DFT results

DFT (r2SCAN) gives W_Ni at the Σ5 (310)[001] STGB of CsCl-type NiAl (substituted for Ni where the boundary is most open, one solute atom per 0.78 nm² of grain boundary) (remark: not checked against measurements) a solute binding energy relative to a substitutional site in bulk NiAl, negative if bound of -1.46 eV.